Calculated properties

Compound  System  Theory  Remark  Change in adsorption energy relative to the clean surface (positive = weaker binding) [eV]
chd adsorbed on Ru(0001) precovered with 1.3 PhEt per nm²  1.59 nm² cell, PhEt: ethylbenzene, chd: 1,3-cyclohexadiene  optB88-vdW//rev-vdW-DF2  the same calculation in rev-vdW-DF2 missed its lab check on clean surfaces; the clean surface's cell may differ in width  0.37